With HISS+SOC, we obtain for 4Ha-tantalum diselenide a D(E) averaged from about 0.4 eV below to about 0.4 eV above EF of 0.440 states/eV per atom.